Simulation summary

formula, symmetry, theory, result
CaNaSbO4, Pmc2_1, DFT (r2SCAN), calculated density 4.65 g/cm3; energy relative to the most stable decomposition products 10 meV atom⁻¹; cohesive energy of the solid 4.68 eV per atom
Fe2Ba2LiN3, C2/c, DFT (r2SCAN), calculated density 5.27 g/cm3; energy relative to the most stable decomposition products -66 meV atom⁻¹; cohesive energy of the solid 4.32 eV per atom
BeLiSb, P6_3mc, DFT (r2SCAN), calculated density 4.50 g/cm3; energy relative to the most stable decomposition products 15 meV atom⁻¹; cohesive energy of the solid 2.97 eV per atom
Fe2TlNa3O6, C2/m, r2SCAN+U, calculated density 5.75 g/cm3; energy relative to the most stable decomposition products 38 meV atom⁻¹